DFT results

| Compound | Symmetry | System | Functional | Calculated energy separation between the highest filled and lowest empty states [eV] |
|---|---|---|---|---|
| pyrite-type plumbic oxide | - | Ag_Pb, 1 in every 8 substituted | PBEsol | 0.000 |
| Sb6S2Te7 | C2/m | P_Te (site 2 of 4), 1 in every 21 substituted | r2SCAN+D3(BJ) | 0.000 |